Simulation summary

When the (100) surface of GaAl4P2As3 (I-4m2) (5.9 Å film) is calculated with GAM (remark: doubtful: it includes the strain energy of another functional's geometry), the surface energy is 0.73 J/m².

We ran DFT-PBEsol on a neutral S vacancy (site 4 of 4) in In3GaS4 (Pm) (32-atom cell) and found that its mean outward shift of the defect site's first shell of neighbours is -0.334 Å and its largest shift of a host atom is 0.422 Å.

We ran DFT-HSE06 on the neutral Zr self-interstitial (Zr_i) in TaZr2C2 (C2/c) (30-atom supercell) and found that its density of states within about 0.4 eV of the Fermi level is 0.283 states/eV per atom.

When a Br-on-F substitution (Br_F) (site 1 of 2) in AgTaF6 (silver hexafluorotantalate) (P42/mcm) (substitution level 1/24) is calculated with DFT-HSE06, the computed widest gap near the Fermi level is 4.457 eV and the computed gap between filled and empty levels is 4.457 eV.

When neutral antisite titanium on the potassium sublattice (site 1 of 2) in K2 N4 Ti1 W1 (I-4, tetragonal) (vs. pure elements, 40 atoms/cell) is calculated with vdW-DF2 (remark: doubtful: it includes the strain energy of another functional's geometry), the formation energy is 2.73 eV.

When a (001)-oriented film of AgRu5Y6 (~7 Å thick ({110} of the parent cubic lattice), outermost Ru replaced by Os) is calculated with DFT-PBEsol, the density of states within about 0.2 eV of the Fermi level is 1.242 states/eV per atom.

When Sc2PAs (R-3m) is calculated with DFT-r2SCAN, the lattice constant a is 3.813 Å and the lattice constant c is 18.71 Å.

We ran SG4 on Al3CoPt (P21/m) and found that its computed band gap is 0.00 eV.

We ran DFT-r2SCAN on a neutral Mo vacancy defect (Vac_Mo) in ZnMo3 (Pm-3n) (32-atom supercell) and found that its density of states within about 0.4 eV of the Fermi level is 0.680 states/eV per atom.

We ran DFT-PBEsol on double perovskite MoCoSr2O6 (I4/m) and found that its computed band gap is 0.00 eV.

We ran DFT-r2SCAN on an As-on-Ag substitution (As_Ag) in L12 InAg3 (substitution level 1/24) and found that its lattice constant a is 4.197 Å, its mean distance from the doped site to its 12 nearest neighbours is 2.991 Å and its change in volume per atom is 0.866 %.

When Cu4MgCa2Si3 (P-4m2) is calculated with DFT-r2SCAN, the density of states within about 0.4 eV of the Fermi level is 0.366 states/eV per atom.

We ran DFT-r2SCAN on a neutral W-on-Pt antisite defect (W_Pt) in PtCoW2 (I4/mmm) (36-atom supercell) and found that its density of states within about 0.4 eV of the Fermi level is 0.658 states/eV per atom.

When a Te-on-As substitution (Te_As) (site 2 of 2) in Ga3As2Sb (P31m) (substitution level 1/12) is calculated with DFT-r2SCAN (remark: doubtful), the substitution energy is 0.69 eV.

We ran r²SCAN+SOC on the (110) AlCu2Ta surface (P4/mmm) (6.1 Å thick film) and found that its work function is 4.44 eV.

When the (010) surface of Ca2Cu2Si (C2/c) (11.0 Å film) is calculated with DFT-HSE06, the work function is 3.14 eV.

When a neutral vanadium vacancy defect (Va_V) in α-lithium nitridovanadate (48-atom supercell, elemental reference states) is calculated with DFT-r2SCAN, the formation energy is 12.37 eV.

When the (100) In5Cu surface (I4/mcm) (7.0 Å thick film) is calculated with r²SCAN+SOC (remark: doubtful: it includes the strain energy of another functional's geometry), the surface energy is 0.51 J/m².

When a neutral Sn vacancy defect (Vac_Sn) (site 2 of 2) in Sn2GaPd9 (I4mm) (24-atom supercell) is calculated with DFT-HSE06, the density of states within about 0.4 eV of the Fermi level is 0.439 states/eV per atom.

We ran DFT-r2SCAN on Pd substituting for Pt in YPtCuGa2 (P4/nmm) (1 in 6) and found that its substitution energy is 0.58 eV.

We ran HSE12s on the (11-20) NbZrCAs surface (P-3m1) (5.0 Å thick film) (remark: doubtful: it includes the strain energy of another functional's geometry) and found that its surface energy is 2.38 J/m².

When a neutral Mg-on-Zr antisite defect (Mg_Zr) (next to 1 Mg, 12 Ni and 3 Zr) in Ni8Zr3Mg (Cm) (36-atom supercell, elemental reference states) is calculated with DFT-r2SCAN, the formation energy is 0.76 eV.

We ran DFT-HSE06 on a (11-20) film of YCuP (about 8 Å thick (on the ordered crystal's own axes), with Ag for the outermost Cu) and found that its density of states within about 0.2 eV of the Fermi level is 0.356 states/eV per atom.

When the (11-20) HfSrP2 surface (R3m) (11.5 Å thick film) is calculated with DFT (LDA), the density of states within about 0.2 eV of the Fermi level is 0.135 states/eV per atom.